Computed values

## SiGe5P6, free-standing 2D crystal
revTPSS results
mixing enthalpy ΔH_mix with respect to GeP and SiP in the same 2D structure: 2.216 meV atom⁻¹

## Si5GeP6, free-standing 2D crystal
DFT (r2SCAN) results
mixing enthalpy ΔH_mix with respect to GeP and SiP in the same 2D structure: 4.134 meV atom⁻¹